Calculated properties

Calculations on the band of the antisymmetric C-H stretch of CH3 bonded to N (the lower in wavenumber of 2 such; 7 modes per cell) at the reacting site after the step Mg-O-H* + Hf(NMe2)4 → Mg-O-Hf(NMe2)3* + HNMe2 (earlier: MgCp2 binds at O-H and loses Cp as CpH, then H2O replaces the grafted group's Cp with OH, releasing CpH) on hydroxylated (101) face of α-cristobalite SiO2 with 4.9 OH nm⁻² present as single silanols (cell area 1.6 nm²) with GGA-PBEsol (remark: not checked against measurements; the product may have lower forms; rough, from few k-points) yield an in-plane IR intensity per cell (x + y) of 230 km/mol. With rev-vdW-DF2, we obtain for the band of the rock of CH3 bonded to C (mixed with the O-C stretch of CH2 bonded to C and O; C-C stretch of CH3 bonded to C; the 2nd highest in wavenumber of 3 such; 3 modes per cell) at the reacting site after the step O-H* + Si(OEt)4 → O-Si(OEt)3* + EtOH on a-InGaZnO4 terminated by OH at an areal density of 6.9 nm⁻² (cell area 1.2 nm²) (remark: not checked against measurements; one small patch, and a learned potential made the glass; the product may have lower forms) an IR intensity per cell from the dynamic dipole normal to the surface of 6.3 km/mol. With rev-vdW-DF2, we obtain for the band of the symmetric stretch of H bonded to two B (the lower in wavenumber of 2 such; one mode per cell) at the reacting site after the step Si-H* + B2H6 → Si-B2H5* + H2 on H–Si(100)(2×1) with one Si–H bond per dimer atom (cell area 1.2 nm²) (remark: not checked against measurements; the product may have lower forms) an IR intensity per cell from the dynamic dipole normal to the surface of 0.1 km/mol. With rev-vdW-DF2, we obtain for the band of the Si-N stretch of NH2 bonded to Si (2 modes per cell) at the reacting site before the step N-H* + SiH3(NiPr2) → N-SiH3* + HNiPr2 on β-Si3N4(0001) with 6.0 NH2/nm² and 6.0 NH/nm² (cell area 1.5 nm²) (remark: not checked against measurements) an IR intensity per cell from the dynamic dipole normal to the surface of 36 km/mol. Calculations on the band of the O-H stretch of hydrogen-bonded OH bonded to two La and Mo (one mode per cell) at the reacting site after the step O-H* + MoO2Cl2 → O-MoO2Cl* + HCl on hydroxylated hexagonal La2O3(0001), with 10.0 OH per nm² (1.2 nm² cell) with GGA-PBEsol (remark: not checked against measurements; one of several forms of this termination; the product may have lower forms; rough, from few k-points) yield an in-plane IR intensity per cell (x + y) of 1300 km/mol. Calculations on the band of the symmetric Si-C stretch of CH3 bonded to Si (one mode per cell) at the reacting site after the step SiMe3* → SiMe2* + Me* (earlier: SiMe3(NMe2) dissociates at its bond to NMe2) on bare Al(111) (1.1 nm² cell) with r2SCAN+rVV10 (remark: not checked against measurements; the product may have lower forms) yield an IR intensity per cell from the dynamic dipole normal to the surface of 11 km/mol. With GGA-PBEsol, we obtain for the band of the Mo-O stretch of O bonded to Mo (one mode per cell) at the reacting site after the step N-H* + MoO2Cl2 → N-MoO2Cl* + HCl on aminated monoclinic HfO2(001) bearing 3.8 μ-NH2 and 3.8 μ-OH per nm² (cell area 1.1 nm²) (remark: not checked against measurements; the product may have lower forms; rough, from few k-points) an in-plane IR intensity per cell (x + y) of 35 km/mol. With GGA-PBEsol, we obtain for the band of the Ge-S stretch of SH bonded to Ge (2 modes per cell) at the reacting site before the step S-H* + MoO2Cl2 → S-MoO2Cl* + HCl on Ge(100)-(2×1) with 0.5 ML SH and 0.5 ML H (one of each on every dimer, SH all on one side of the row) (cell area 1.3 nm²) (remark: not checked against measurements; rough, from few k-points) an in-plane IR intensity per cell (x + y) of 32 km/mol. With rev-vdW-DF2, we obtain for the band of the bend of OH bonded to two Al (the 4th highest in wavenumber of 4 such; one mode per cell) at the reacting site after the step O-H* + Si(nPr)Cl3 → O-Si(nPr)Cl2* + HCl on surface-hydroxylated α-Al2O3(0001) with bridge-bonded OH at an areal density of 15.3 nm⁻² (cell area 1.4 nm²) (remark: not checked against measurements; the product may have lower forms; less sure, as it couples to atoms that were held) an IR intensity per cell from the dynamic dipole normal to the surface of 28 km/mol. With rev-vdW-DF2, we obtain for the band of the antisymmetric Mo-N stretch of NH2 bonded to two Mo (one mode per cell) at the reacting site before the step NH2* → NH* + H* (earlier: NH2 is adsorbed alone) on bare Mo(110) (1.1 nm² cell) (remark: not checked against measurements) an IR intensity per cell from the dynamic dipole normal to the surface of 0.0 km/mol. With GGA-PBEsol, we obtain for the band of the antisymmetric Ru-O stretch of O bonded to C and three Ru (mixed with the skeletal bend at Ru bonded to O and 9 Ru; 2 modes per cell) at the reacting site before the step OMe* → O* + CH3* (earlier: OMe is adsorbed alone) on Ru(0001) with no preadsorbed species (cell area 1.0 nm²) (remark: not checked against measurements) an IR intensity per cell from the dynamic dipole normal to the surface of 0.2 km/mol. Calculations on the band of the bend of CH bonded to two C and Ir (the 3rd highest in wavenumber of 6 such; one mode per cell) at the reacting site after the step Pt(MeCp)Me3 → Pt(MeCp)Me2* + Me* on Ir(111) with no preadsorbed species (cell area 1.0 nm²) with r2SCAN+rVV10 (remark: not checked against measurements; other bonds also changed, which the equation doesn't show; the product may have lower forms) yield an IR intensity per cell from the dynamic dipole normal to the surface of 0.1 km/mol. With GGA-PBEsol, we obtain for the band of the symmetric C-H stretch of CH3 bonded to N (6 modes per cell) at the reacting site after the step Si-H* + Hf(NMe2)4 → Si-Hf(NMe2)3* + HNMe2 on (0001) face of 4H-SiC with each surface silicon capped by a single hydrogen atom (cell area 1.0 nm²) (remark: not checked against measurements; the product may have lower forms; rough, from few k-points) an in-plane IR intensity per cell (x + y) of 670 km/mol. Calculations on the band of the skeletal bend at C bonded to two C, N and two W (mixed with the skeletal bend at CH bonded to two C and two W; skeletal bend at CH bonded to two C and W; the highest in wavenumber of 3 such; one mode per cell) at the reacting site after the step aniline → NHPh* + H* (aniline dissociates at a bond to H) on W(110) with no preadsorbed species (cell area 1.1 nm²) with GGA-PBEsol (remark: not checked against measurements; the product may have lower forms) yield an IR intensity per cell from the dynamic dipole normal to the surface of 0.2 km/mol. With GGA-PBEsol, we obtain for the band of the symmetric C-H stretch of CH3 bonded to Si (one mode per cell) at the reacting site after the step SiH3CH3(g) → SiH2CH3* + H* (at the two atoms of one dimer (bare Si and bare Si)) on adsorbate-free Si0.25Ge0.75(001)-2×1 (cell area 2.5 nm²) (remark: not checked against measurements; the product may have lower forms) an IR intensity per cell from the dynamic dipole normal to the surface of 0.0 km/mol. With rev-vdW-DF2, we obtain for the band of the antisymmetric Co-O stretch of O bonded to three Co (2 modes per cell) at the reacting site after the step MoO2Cl2 → MoOCl2* + O* on Co(0001) with no preadsorbed species (cell area 0.8 nm²) (remark: not checked against measurements; the product may have lower forms) an IR intensity per cell from the dynamic dipole normal to the surface of 0.0 km/mol. With GGA-PBEsol, we obtain for the band of the O-H stretch of weakly hydrogen-bonded OH bonded to Ga (one mode per cell) at the reacting site after the step O-H* + MoO2Cl2 → O-MoO2Cl* + HCl on GaAs(110) surface with each top-layer Ga capped by one OH and each top-layer As by one H (cell area 1.4 nm²) (remark: not checked against measurements; the product may have lower forms; rough, from few k-points) an in-plane IR intensity per cell (x + y) of 280 km/mol.